Calculated properties

[DFT-PBEsol] cluster of 2 Re atoms on graphene, most stable structure located, not reacted with the substrate (remark: the same calculation in r2SCAN+rVV10 missed its lab check): binding energy per atom against isolated adatoms (positive if bound) = 2.59 eV, energy to detach one atom as an isolated adatom = 5.18 eV
[rev-vdW-DF2] Ti_6 cluster on the clean m-HfO2(-111) surface, most stable structure located, not reacted with the substrate (remark: the same calculation in r2SCAN+rVV10 missed its lab check; rests on an intact structure that is metastable against reacting with the surface): binding energy per atom against isolated adatoms (positive if bound) = 1.41 eV, energy to detach one atom as an isolated adatom = 2.25 eV, energy per atom relative to the bulk metal = 1.08 eV, binding energy per atom against free atoms (positive if bound) = 4.30 eV, energy to split into adsorbed clusters of 4 and 2 atoms = 2.54 eV, energy to split into adsorbed clusters of 3 and 3 atoms = 1.92 eV
[DFT-PBEsol] Nb_3 on single-layer WS2, most stable structure located, not reacted with the substrate (remark: the same calculation in r2SCAN+rVV10 missed its lab check; the intact adatom is only metastable; a cluster changed between flat and heaped in this method): binding energy per atom against isolated adatoms (positive if bound) = 2.11 eV, energy to detach one atom as an isolated adatom = 3.45 eV
[DFT-PBEsol] Sn_2 on bare Ge(100)-p(2×2) with tilted (buckled) dimers, most stable structure located, not reacted with the substrate (remark: the same calculation in r2SCAN+rVV10 missed its lab check): binding energy per atom against isolated adatoms (positive if bound) = 0.36 eV, energy to detach one atom as an isolated adatom = 0.73 eV
[DFT-PBEsol] 4-atom iron cluster on an unsupported MoS2 monolayer with one out of 16 upper-layer S atoms missing, most stable structure located, not reacted with the substrate (remark: the same calculation in r2SCAN+rVV10 missed its lab check; each separated part has a vacancy of its own; rests on an intact structure that is metastable against reacting with the surface): binding energy per atom against isolated adatoms (positive if bound) = -0.06 eV, energy to detach one atom as an isolated adatom = -0.26 eV, energy to split into adsorbed clusters of 2 and 2 atoms = 0.51 eV
[r2SCAN+rVV10] Bi_3 on clean W-terminated WC(0001), most stable structure located, not reacted with the substrate (remark: this method missed its lab check): binding energy per atom against isolated adatoms (positive if bound) = 0.06 eV, energy to detach one atom as an isolated adatom = 0.28 eV, binding energy per atom against free atoms (positive if bound) = 4.25 eV
[RPBE] Ta_6/ZrN(100) (clean surface), most stable structure located, not reacted with the substrate (remark: the same calculation in r2SCAN+rVV10 missed its lab check; a larger cell may hold a lower, longer shape): binding energy per atom against isolated adatoms (positive if bound) = 1.86 eV, energy per atom relative to the bulk metal = 1.64 eV, binding energy per atom against free atoms (positive if bound) = 5.84 eV, energy to split into adsorbed clusters of 4 and 2 atoms = 2.01 eV, energy to split into adsorbed clusters of 3 and 3 atoms = 3.77 eV
[rev-vdW-DF2] Mn_2 cluster on Si(100)-(2×1) with H on both dimer atoms, one apiece, energetically lowest form found, including reactive binding to the surface (remark: the same calculation in r2SCAN+rVV10 missed its lab check; an atom lies within the surface; the lowest form lies wholly beneath the top layer; it reacts with the surface, and a lower structure may well be missing): binding energy per atom against isolated adatoms (positive if bound) = 0.21 eV, binding energy per atom against free atoms (positive if bound) = 2.25 eV
[r2SCAN+rVV10] 2-atom Co cluster on TiN(111) terminated by a complete NH layer at the positions of the next N layer, most stable structure located, not reacted with the substrate (remark: this method missed its lab check; the intact adatom is only metastable; rests on an intact structure that is metastable against reacting with the surface; an idealized termination): binding energy per atom against isolated adatoms (positive if bound) = 0.07 eV, energy to detach one atom as an isolated adatom = 0.14 eV
[RPBE] In_2/TaC(100) (clean surface), most stable structure located, not reacted with the substrate (remark: the same calculation in r2SCAN+rVV10 missed its lab check): binding energy per atom against isolated adatoms (positive if bound) = 0.24 eV, energy to detach one atom as an isolated adatom = 0.48 eV, binding energy per atom against free atoms (positive if bound) = 1.94 eV
[HSE06+D3(BJ)//r2SCAN+rVV10] Sb_6 on single-layer MoTe2, most stable structure located, not reacted with the substrate (remark: the same calculation in r2SCAN+rVV10 missed its lab check): binding energy per atom against isolated adatoms (positive if bound) = 1.89 eV, binding energy per atom against free atoms (positive if bound) = 2.58 eV, energy to split into adsorbed clusters of 4 and 2 atoms = 1.55 eV
[r2SCAN+rVV10] niobium cluster containing 4 atoms on alpha-cristobalite SiO2(101), single silanol density 4.9 per nm², most stable structure located, not reacted with the substrate (remark: this method missed its lab check; may include a change of the surface itself; rests on an intact structure that is metastable against reacting with the surface; a lower structure may have been missed; the program warned about an electronic state): binding energy per atom against isolated adatoms (positive if bound) = 2.54 eV, energy to detach one atom as an isolated adatom = 3.62 eV, energy per atom relative to the bulk metal = 3.18 eV, binding energy per atom against free atoms (positive if bound) = 3.58 eV, energy to split into adsorbed clusters of 2 and 2 atoms = 3.66 eV
[DFT-PBEsol] supported Au_4 cluster on NH2- and NH-covered β-Si3N4(10-10) (4.5 and 4.5 per nm², respectively), most stable structure located, not reacted with the substrate (remark: the same calculation in r2SCAN+rVV10 missed its lab check; may include a change of the surface itself): binding energy per atom against isolated adatoms (positive if bound) = 1.45 eV, energy to detach one atom as an isolated adatom = 2.12 eV, energy per atom relative to the bulk metal = 1.07 eV, binding energy per atom against free atoms (positive if bound) = 2.67 eV, energy to split into adsorbed clusters of 2 and 2 atoms = 0.08 eV
[r2SCAN+rVV10] cluster of 3 Mn atoms on Cu(100), most stable structure located, not reacted with the substrate (remark: this method missed its lab check): binding energy per atom against isolated adatoms (positive if bound) = 0.20 eV, energy to detach one atom as an isolated adatom = 0.31 eV, binding energy per atom against free atoms (positive if bound) = 3.02 eV
[r2SCAN+rVV10] Ag_2 on single-layer MoSe2, most stable structure located, not reacted with the substrate (remark: this method missed its lab check): binding energy per atom against isolated adatoms (positive if bound) = 0.53 eV, energy to detach one atom as an isolated adatom = 1.05 eV, energy per atom relative to the bulk metal = 1.80 eV, binding energy per atom against free atoms (positive if bound) = 1.37 eV
[DFT-PBEsol] a 3-atom Cu cluster on bare IrO2(110), lowest form found, unreacted with the surface (remark: the same calculation in r2SCAN+rVV10 missed its lab check; may include a change of the surface itself; the thin slab distorts): binding energy per atom against isolated adatoms (positive if bound) = 0.38 eV, energy to detach one atom as an isolated adatom = 0.30 eV